Calculated properties

PdAg2F (P-6m2) by DFT (r2SCAN) → electronic density of states at the Fermi level N(E_F) 0.29 per eV per atom
BaLa2Ni (R3m) by DFT (r2SCAN) → electronic density of states at the Fermi level N(E_F) 0.91 per eV per atom
CaMg₂Al (Cmcm) by DFT (r2SCAN) → electronic density of states at the Fermi level N(E_F) 0.45 per eV per atom
Y₂RuZn₆ (P3̄m1) by DFT (r2SCAN) → electronic density of states at the Fermi level N(E_F) 0.54 per eV per atom
TiNi₂Au (Pmmn) by DFT (r2SCAN) → electronic density of states at the Fermi level N(E_F) 0.56 per eV per atom
SrZn5 (P6/mmm) by DFT (r2SCAN) → electronic density of states at the Fermi level N(E_F) 0.33 per eV per atom
NiIrB (Fdd2) by DFT (r2SCAN) → electronic density of states at the Fermi level N(E_F) 0.57 per eV per atom
Ba₇Pd₂In₂ (Cmmm) by DFT (r2SCAN) → electronic density of states at the Fermi level N(E_F) 0.90 per eV per atom
BaSi (Pnma) by DFT (r2SCAN) → electronic density of states at the Fermi level N(E_F) 0.18 per eV per atom
Hf₇AuC₅ (Cmcm) by DFT (r2SCAN) → electronic density of states at the Fermi level N(E_F) 0.26 per eV per atom
SrScIn₂ (Pmma) by DFT (r2SCAN) → electronic density of states at the Fermi level N(E_F) 0.56 per eV per atom
PdPt₂B (Cmcm) by DFT (r2SCAN) → electronic density of states at the Fermi level N(E_F) 0.42 per eV per atom
Sr3Zn2Si2 (C2/m) by DFT (r2SCAN) → electronic density of states at the Fermi level N(E_F) 0.52 per eV per atom
MgRhP (P-62m) by DFT (r2SCAN) → electronic density of states at the Fermi level N(E_F) 0.25 per eV per atom
YRu₂Ge₃ (Cmcm) by DFT (r2SCAN) → electronic density of states at the Fermi level N(E_F) 0.34 per eV per atom
Sr2Pd3Zn (P63/mmc) by DFT (r2SCAN) → electronic density of states at the Fermi level N(E_F) 0.39 per eV per atom
Sr2Pt (Pnnm) by DFT (r2SCAN) → electronic density of states at the Fermi level N(E_F) 0.26 per eV per atom
ScAg₂Si₂ (I4/mmm) by DFT (r2SCAN) → electronic density of states at the Fermi level N(E_F) 0.24 per eV per atom
SrCo₂Sn₈ (Cccm) by DFT (r2SCAN) → electronic density of states at the Fermi level N(E_F) 0.45 per eV per atom
CuPtCl5 (C2/c) by r²SCAN+U+rVV10 → electronic density of states at the Fermi level N(E_F) 0.23 per eV per atom
BaAu₃Al₄ (P4/mmm) by DFT (r2SCAN) → electronic density of states at the Fermi level N(E_F) 0.39 per eV per atom
Mg₆GaSn₅ (P2/m) by DFT (r2SCAN) → electronic density of states at the Fermi level N(E_F) 0.37 per eV per atom
Ti5CuSn3 (P63/mcm) by DFT (r2SCAN) → electronic density of states at the Fermi level N(E_F) 0.64 per eV per atom
RuRh₂Au (P4/mmm) by DFT (r2SCAN) → electronic density of states at the Fermi level N(E_F) 0.87 per eV per atom